DFT results

scheelite lithium lutetium fluoride by HSE06 => heat of formation -3.88 eV atom⁻¹
Lu$_4$Hf$_3$O$_{12}$ [P-1] by r2SCAN => mass per unit volume 9.94 g/cm^3, decomposition energy ΔE$_d$ (compound minus competing phases) -15 meV/atom, cohesion energy 7.56 eV atom⁻¹
NdGa [Cmcm] by PBEsol => incompressibility 59 GPa
Bi$_2$S$_6$O$_{21}$ [P-1] by HSE06 => calculated E$_g$ (direct) 5.98 eV, calculated band gap in the presence of spin-orbit coupling 4.77 eV
TaV$_2$C(130) [Cmcm] by r²SCAN+rVV10 => workfunction 4.57 eV
Ti$_3$CN$_2$ [P-3m1] by r2SCAN => rigidity modulus 206 GPa, Young's modulus E 498 GPa
PbTe$_3$ [P4/mmm] by r²SCAN+rVV10 => mass per unit volume 7.40 g/cm^3, decomposition energy ΔE$_d$ (compound minus competing phases) 63 meV/atom, cohesion energy 2.84 eV atom⁻¹, electronic DOS g(E$_F$) 0.34 per eV per atom
Ag$_2$CdSiTe$_2$Se$_2$ [C2], Cu interstitial defect (Cu$_{i}$) by a hydrogen-like model (on r²SCAN+rVV10's band mass) (remark: a hydrogen-like estimate) => donor ionization energy 0.01 eV, distance of the deepest charge transition level from the closer band edge 0.01 eV